Calculated properties

[r2SCAN] tetragonal lead titanate: energy relative to the I4/m structure = -5.24 meV/atom
[WC] O₆Sr₂TiZr [Fm3̄m, No. 225]: energy relative to the I4/m structure = 15.07 meV/atom